Within r2SCAN on HSE06 geometries, a pair made of a B-on-Ga substitution and a Mg-on-Ga substitution in alpha-gallium mononitride (charge 0, spin 1/2, about C1 symmetry, nucleus: Ga with 4 N at 1.93 to 1.96 Å, 3.5 Å from the atom with the most spin) (remark: the isotropic part lacks core polarization; in a test radical the isotropic part was over 25% off the all-electron value) is found to have an isotropic hyperfine parameter a(⁶⁹Ga) of -13.1 MHz and a dipolar hyperfine coupling T(⁶⁹Ga) (A∥ = A_iso + 2T) of 0.54 MHz.